Calculated properties

Calculations on the etch step *GaF + HF(g) → *GaF-F + H (on 1 O), where F is shared with Ga (HF splitting its H-F bond; once the site has reacted with 1 HF) on uncovered (010) surface of beta-phase Ga2O3 (cell area 1.37 nm²) with r2SCAN+rVV10 (remark: the molecule first splits at other atoms; the saddle covers only a later part of the step; the surface is metastable, as it has a lower form) yield a Ga-F distance at the transition state (a bond that the reaction forms) of 2.16 Å and a F-H distance at the transition state (a bond that the reaction breaks) of 3.55 Å.